The band of the bend of CH bonded to two C and Hf (the 3rd highest in wavenumber of 4 such; 6 modes per cell) at the reacting site after the step O-H* + Hf(MeCp)2Me(OMe) → O-Hf(MeCp)2Me* + MeOH on α-cristobalite SiO2(101) with 4.9 single silanols per nm² (1.6 nm² cell) was studied in r²SCAN+rVV10 (remark: such values missed their lab check in r2SCAN+rVV10; the product may have lower forms), where its ω_harm (intensity-weighted mean) equals 882 cm^-1 and its harmonic frequency with H replaced by D equals 704 cm^-1.